Task: estimate the hybrid DFT (HSE06) result for MnV3(PO4)6 (P1).
Answer: maximum absolute site-projected moment within Mn spheres 2.59 Bohr magnetons and maximum absolute site-projected moment within V spheres 0.79 Bohr magnetons

Q: What does r2SCAN+rVV10 give for KCmCl4 (P-1)?
A: The occupied Cl 3p band centre relative to the VBM is -1.33 eV.

Task: estimate the r2SCAN+rVV10 result for C15H8FNO2 (P-1).
Answer: shortest H–N bond length 1.04 Å, shortest C–H bond length 1.08 Å, shortest C–O bond length 1.24 Å, shortest C–F bond length 1.35 Å, shortest C–C distance 1.37 Å and shortest C–N bond length 1.37 Å

Task: estimate the r2SCAN+rVV10 result for C12H13BrO2 (C2).
Answer: Pugh's ratio B/G 2.66, longitudinal speed of sound 3.34 km s⁻¹, shear sound velocity 1.67 km s⁻¹, average speed of sound 1.88 km s⁻¹, Debye temperature 264 K and minimal lattice thermal conductivity (k_min) 0.83 W m⁻¹ K⁻¹

Q: What does DFT (r2SCAN) give for YNi2B2 (C2/c)?
A: The width of the hyperbolic frequency range is 0.00 eV and the average interband contribution to Im(ε) in the 800–2500 nm range is 33.

Q: What does DFT (r2SCAN) give for the 119Sn Mössbauer spectrum of Zr3SnO4F6 (Fm-3m)?
A: The δIS (Sn, rel. to CaSnO3 or SnO2) is 4.57 mm/s and the Sn Mössbauer ΔEQ is 0.00 mm/s.

Task: estimate the r2SCAN+rVV10 result for RbCeTiS4 (P21/m).
Answer: me*[010] 20 m₀ and effective mass of electrons at an angle of 3° to the crystallographic a axis 24 m₀

Q: What does r2SCAN+U give for Ba4Sr2La2Co4O15 (Cc)?
A: The mean Bader charge on barium atoms is 1.56 e, the mean Bader charge on strontium atoms is 1.60 e, the mean Bader charge on lanthanum atoms is 2.11 e, the mean Bader charge on cobalt atoms is 1.55 e and the mean Bader charge on oxygen atoms is -1.32 e.

Task: estimate the DFT (r2SCAN) result for MgPd8Cu2 (C2/m).
Answer: Mg-site Vzz 0.10 ×10²¹ V/m², magnesium electric field gradient (EFG) asymmetry parameter 0.71, magnitude of the Mg quadrupole coupling constant 0.490 MHz, highest NQR transition frequency for Mg 0.136 MHz, Cu-site Vzz -0.65 ×10²¹ V/m² and copper electric field gradient (EFG) asymmetry parameter 0.71

Q: What does DFT (r2SCAN) give for SrAg6F8 (R-3)?
A: The stiffness matrix element C15 is 8.1 GPa.

Task: estimate the r2SCAN+rVV10 result for ordered Cs0.2Rb0.8I (R-3m).
Answer: formation enthalpy -1.72 eV per atom

Q: What does DFT (r2SCAN) give for Sc4Se3S2 (C2/m)?
A: The orbital-resolved DOS at EF for Sc 3d (eV⁻¹ per Sc atom) is 0.81, the orbital-resolved DOS at EF for Se 4p (eV⁻¹ per Se atom) is 0.060 and the orbital-resolved DOS at EF for S 3p (eV⁻¹ per S atom) is 0.065.